First-principles data

crystal & space group & case & theory & remark & result \\
\hline
tetragonal O4 V2 Zn1 & I41/a, no. 88 & - & r2SCAN+U & - & minimum Zn–O interatomic distance 1.97 angstrom; minimum V–O interatomic distance 2.00 angstrom \\
tetragonal La2 O2 Te1 & I4/mmm, no. 139 & Te-on-O antisite (TeO) & r2SCAN with HSE06 band edges & - & trap level E_t − E_v (+/0) 0.31 eV; donor ionization energy (+/0) 2.47 eV \\
Sn3O4 & P42/mbc & C on O's site, site 8h at 0.1 0.62 0, in the growth that favours it most & r2SCAN with HSE06 band edges & further charges may be stable & defect formation energy E^f for a mid-gap Fermi level 3.33 eV \\
monoclinic Ge1 Hf1 Pd1 & P21/m, no. 11 & (001) surface plane, terminated by Ge1 Hf1 Pd1 over Pd & r²SCAN & - & directionally averaged tensile surface stress 3.3 N/m \\
monoclinic Al4 Se7 Sn1 & Pc, no. 7 & Se-on-Sn antisite (SeSn) & HSE & further charges may be stable & trap level E_t − E_v (2-/4-) 2.59 eV; trap depth E_c − E_t (2-/4-) 0.62 eV \\
monoclinic Ca1 Ga4 O7 & C2/c, no. 15 & (111) surface plane, terminated by O over Ca, Ga and O & r²SCAN & - & outward relaxation of surface O atoms relative to the slab center -1.17 angstrom \\
Al2MoO6 & P42/mnm & N on O's site, site 8j at 0.3 0.3 0.33, in the growth that favours it most & r2SCAN with HSE06 band edges & - & E_form at the VBM (q = +3) 1.47 eV; E_form at the VBM (q = +2) 2.47 eV; E_form at the VBM (q = 0) 3.71 eV; E_form at the VBM (q = -1) 4.74 eV \\
Pd7Se2 & P21/c & - & r²SCAN & - & minimum Pd–Se interatomic distance 2.45 angstrom \\
orthorhombic Cu2 Rb1 S4 V1 & Ama2, no. 40 & Cu-site Mg (Mg_Cu), site 4a: 0 0 0.26 & r2SCAN with HSE06 band edges & - & unpaired electron count at charge +1 0.00; unpaired electron count at charge 0 1 \\
CaHfS3 & Pnma & Nb on Hf's site & r2SCAN with HSE06 band edges & further charges may be stable & emission bandwidth at 300 K for hole capture by a center of charge 0 0.34 eV \\
trigonal C1 Ge6 Sc10 & P-31m, no. 162 & (10-11) surface plane, terminated by Sc over Ge & r²SCAN & - & vacuum work function 3.12 eV \\
orthorhombic B3 O6 Y1 & Ibam, no. 72 & O-site N (NO), lattice site 16k, frac. coords. 0.15 0.4 0.15, growth environment most conducive to this defect & r2SCAN with HSE06 band edges & - & E_form at the VBM (q = +3) 1.28 eV; E_form at the VBM (q = +2) 0.59 eV; E_form at the VBM (q = 0) 2.45 eV; E_form at the VBM (q = -1) 5.28 eV \\